First-principles data

Formula; Case; Functional; Remark; Core-level Hf 4f7/2 binding-energy shift (relative to the substrate's own line) [eV]; Initial-state part of the Hf 4f7/2 shift (relative to the substrate's own line) [eV]; Final-state (screening) part of the Hf 4f7/2 shift (relative to the substrate's own line) [eV]
clean m-HfO2(-111); "surface Hf atom (bonded to 6 O, and to N of the adsorbate; 1.4 Å below the adsorbate-free surface's top heavy atom; one of 2 alike) beside intact adsorbed benzotriazole, surface coverage 0.76 nm⁻²"; r2SCAN ΔSCF on r2SCAN+rVV10 geometries; "its lab check passed, but had no case like this; at best metastable, as a reacted form is lower; less sure for a transition metal in a compound"; 0.12; 0.08; 0.04